{"formula": "HgN2", "sg": "C2/m", "xc": "r2SCAN+rVV10+SOC", "ΔHf [eV/atom]": 0.08}
{"formula": "MnFe2Ge", "sg": "Fm-3m", "xc": "SevenNet-l3i5 (machine-learned potential)", "ΔHf [eV/atom]": -0.17}
{"formula": "GaAlSe3", "sg": "Cmc21", "xc": "DFT-LDA", "ΔHf [eV/atom]": -0.71}
{"formula": "ordered RbNaSe0.5Te0.5", "sg": "P4mm", "xc": "PBEsol+SOC", "ΔHf [eV/atom]": -1.02}
{"formula": "MgHg2S3", "sg": "Imm2", "xc": "PET-OMat-S (machine-learned potential)", "ΔHf [eV/atom]": -0.55}
{"formula": "CaCoPH", "sg": "R-3m", "xc": "HSE", "ΔHf [eV/atom]": -0.44}
{"formula": "chalcopyrite CuBSe2", "sg": "I-42d", "xc": "PET-OMAD-S (machine-learned potential)", "ΔHf [eV/atom]": -0.14}
{"formula": "ScVO4", "sg": "P2/c", "xc": "GGA-PBEsol", "ΔHf [eV/atom]": -2.91}